Q: What does LDA give for Kr [Fm-3m] (+2% biaxial strain in the (111) plane)?
A: The hole effective mass (harmonic mean over directions) is 2.692 m_e.